r2SCAN+rVV10 predicts that La2Pd2ZnCd (P-3m1) has a volume per atom of 23.1 Å³ per atom.

HSE06 gives CuSnBi (R-3m) (at 6 GPa) a volume per atom of 22.6 Å³ per atom.